[DFT (PBEsol)] Pb1 Se2 Te2 Zn3 in No. 25 (remark: without LO-TO splitting): highest zone-center phonon = 202 cm⁻¹
[DFT (PBEsol)] LiH3N3C3S3Cl in No. 160 (remark: without LO-TO splitting): highest zone-center phonon = 3239 cm⁻¹